{"compound": "charge-compensated Ca-doped tetragonal HfO2 (P42/nmc) with Ca on 3.12% of cation sites and vacancies on 1.56% of O sites", "system": "clamped to the polar phase's (001) plane at -1% biaxial strain, in its own lowest orientation, one quasi-random Hf31CaO63 cell", "method": "r²SCAN+rVV10", "volume per cation site [Å³]": 32.72, "mean in-plane stress (positive if tensile) [GPa]": -3.8}
{"compound": "Al-doped antipolar orthorhombic Pbca HfO2 with 6.25% Al on the cation sites and 1.56% charge-compensating O vacancies on the O sites", "system": "clamped to the polar phase's (001) plane at +2% biaxial strain, in its own lowest orientation, one quasi-random Hf30Al2O63 cell", "method": "r²SCAN+rVV10", "volume per cation site [Å³]": 33.27, "mean in-plane stress (positive if tensile) [GPa]": 8.1}
{"compound": "P42/nmc-phase HfO2 (tetragonal)", "system": "clamped to the polar phase's (111) plane at +1% biaxial strain, in its own lowest orientation", "method": "r²SCAN+rVV10", "volume per cation site [Å³]": 33.22, "mean in-plane stress (positive if tensile) [GPa]": 2.0}
{"compound": "antipolar orthorhombic (Pbca) HfO2 with Al on 12.5% of the cation sites and compensating vacancies on 3.12% of the O sites, with the dopants filling adjacent cation planes in turn, normal to the polar phase's c axis", "system": "stress-free, Hf28Al4O62 cell", "method": "r²SCAN+rVV10", "volume per cation site [Å³]": 32.06}
{"compound": "tetragonal (P42/nmc) Hf0.5Zr0.5O2 with Sb on 6.25% of the cation sites and compensating vacancies on 1.56% of the O sites", "system": "stress-free, one quasi-random Hf15Zr15Sb2O63 cell", "method": "r²SCAN+rVV10", "remark": "the tetragonal cell is distorted, and is tetragonal only on average", "volume per cation site [Å³]": 33.76}
{"compound": "polar orthorhombic (Pca21) ZrO2 with Sc on 12.5% of the cation sites and F on 6.25% of the anion sites", "system": "stress-free, one quasi-random Zr28Sc4O60F4 cell, lowest unconstrained path found for polarization reversal in 32 formula units", "method": "r²SCAN+rVV10", "volume per cation site (at the transition state) [Å³]": 33.58, "calculated band gap (at the transition state) [eV]": 4.39}
{"compound": "AlN in the flat-layer P6_3/mmc-type hexagonal structure (planarity imposed), 33.3% of cation sites occupied by Sc", "system": "clamped to the wurtzite phase's (0001) plane at +1% biaxial strain, one quasi-random Al32Sc16N48 cell", "method": "r²SCAN+rVV10", "volume per cation site [Å³]": 20.85, "c/a ratio": 1.347, "mean in-plane stress (positive if tensile) [GPa]": -19.5}
{"compound": "AlN:Mg,Mo (12.5 and 4.17 cat%, respectively), layered hexagonal structure with the layers fixed flat", "system": "stress-free, one quasi-random Al40Mg6Mo2N48 cell", "method": "r²SCAN+rVV10", "volume per cation site [Å³]": 20.12, "c/a ratio": 1.262}
{"compound": "wurtzite ZnO with Cd on 16.7% of the cation sites", "system": "stress-free, one quasi-random Zn40Cd8O48 cell", "method": "r²SCAN+rVV10", "volume per cation site [Å³]": 24.66, "c/a ratio": 1.603, "mean internal parameter u": 0.3813}